DFT results

| Compound | Space group | Case | Method | Remark | Result |
|---|---|---|---|---|---|
| LuAuOSe | Cmme | - | PBEsol | doubtful | effective mass of electrons 0.88 m_e |
| Ti2TaMoNb2C6 | C2 | -1.5% biaxial strain in the (001) plane, other dimensions held | PET-MAD-S 1.6 (machine-learned potential) | - | total energy per atom referenced to zero strain 9.065 meV/atom; average in-plane stress (tensile positive) -9.417 GPa |